First-principles data

PET-OMat-S (machine-learned potential) run on Ni3Zn3Al in R-3m finished: formation energy = -0.28 eV/atom
vdW-DF-C09 run on Ag2CdGeSeTe3 in Cm finished: formation energy = -0.06 eV/atom
r2SCAN+rVV10+SOC run on Zn2Cd4SeTe5 in P3m1 (remark: doubtful: it includes the strain energy of another functional's geometry) finished: formation energy = -0.53 eV/atom
rev-vdW-DF2 run on GeSSe in Pmn21 (remark: doubtful: it includes the strain energy of another functional's geometry) finished: formation energy = -0.23 eV/atom
DFT-PBEsol run on LuHf2Ir3Co3In3 in Imm2 (remark: not the ground state) finished: formation energy = -0.44 eV/atom
DFT-PBEsol run on Ti2As (titanium arsenide) in I4/mmm finished: formation energy = -0.92 eV/atom
r2SCAN+SOC run on Rb2GeF2Cl4 in C2/m finished: formation energy = -2.06 eV/atom
DFT-PBEsol run on Ba3As2P in P-62m finished: formation energy = -1.07 eV/atom